{"compound": "gaseous Cr(CO)5(NH3)⁺", "system": "doublet, cation of: amminepentacarbonylchromium", "method": "ωB97X-D3(BJ)", "maximum Hirshfeld spin population on a single CO ligand": 0.05, "Hirshfeld spin population on the NH3 ligand": 0.02}